First-principles data

HSE06 on r²SCAN geometries predicts that a Zn atom (bonded to 4 O at 1.96 to 2.12 Å) in amorphous In-Zn-O with In:Zn = 1:5 (defect-free, melt-quenched sample 1) (remark: such values missed their lab check; a learned potential made the glass) has a quadrupole coupling C_Q of ⁶⁷Zn of -16.2 MHz.